Computed values

Ti3Rh2NiGaAl2 (space group Amm2) by optB88-vdW → density of states within about 0.4 eV of the Fermi energy 0.595 states/eV per atom
WRu4Al3 (space group I4/mmm, no. 139), neutral aluminum-on-tungsten antisite, 32-atom cell by optB86b-vdW → density of states within about 0.4 eV of the Fermi energy 0.494 states/eV per atom
Ca9In4N (space group P-1, no. 2), neutral missing indium atom, 28-atom cell by PBEsol → density of states within about 0.4 eV of the Fermi energy 0.708 states/eV per atom
Y6PSe3S2 (space group C2/m, no. 12) by PBEsol → density of states within about 0.4 eV of the Fermi energy 0.381 states/eV per atom
LaCu4P3 (space group P4/mmm, no. 123) by PBEsol → density of states within about 0.4 eV of the Fermi energy 0.330 states/eV per atom
Mg14YSc (space group P4/mmm, no. 123), neutral hydrogen interstitial, 64-atom cell by HSE06 → density of states within about 0.4 eV of the Fermi energy 0.419 states/eV per atom
TiCu3Al2 (space group P63/mmc, no. 194) by HSE06 → density of states within about 0.4 eV of the Fermi energy 0.361 states/eV per atom
uranium boron carbide (space group Cmcm, no. 63) by HSE06 → density of states within about 0.4 eV of the Fermi energy 0.656 states/eV per atom
WNi3Ga2 (space group P4/mmm) by TM → density of states within about 0.4 eV of the Fermi energy 0.663 states/eV per atom
YGa6 (space group P4/nbm, no. 125), neutral native gallium interstitial, 28-atom cell by r²SCAN → density of states within about 0.4 eV of the Fermi energy 0.226 states/eV per atom
Eu2GeAs2 (space group Cmc21, no. 36) by PBEsol → density of states within about 0.4 eV of the Fermi energy 2.232 states/eV per atom, near-EF spin polarization 94.62 %, max. atomic spin moment ms 6.584 μ_B
Ta3B4 (space group Immm), In substituting for Ta (7-fold site), 16.7% In by r2SCAN+D3(BJ) → density of states within about 0.4 eV of the Fermi energy 0.213 states/eV per atom
Fe6CoPt (space group P4/mmm, no. 123), manganese incorporated on the iron sublattice (site 3 of 3), 4.17% Mn by PBEsol → density of states within about 0.4 eV of the Fermi energy 0.831 states/eV per atom, near-EF spin polarization -27.47 %, net μ_spin per cell 72.57 μ_B, max. atomic spin moment ms 2.769 μ_B
Fe8Co2Si (space group C2/m) by OFR2 → density of states within about 0.4 eV of the Fermi energy 0.682 states/eV per atom, near-EF spin polarization -20.81 %, max. atomic spin moment ms 2.579 μ_B
AgZn2MnS4 (space group I-42m, no. 121) by TM → density of states within about 0.4 eV of the Fermi energy 0.279 states/eV per atom, near-EF spin polarization 99.22 %, max. atomic spin moment ms 3.731 μ_B
RhAl5 (space group I4/mcm), neutral Al vacancy (9-fold site), 48-atom cell by SCAN+rVV10 → density of states within about 0.4 eV of the Fermi energy 0.319 states/eV per atom